ZrPbGeSiO8 (space group No. 82) | LDA (remark: doubtful: it includes the strain energy of another functional's geometry) | energy relative to the composition-weighted average of Zr2GeSiO8 and Pb2GeSiO8 in their I-4 forms -6.106 meV per atom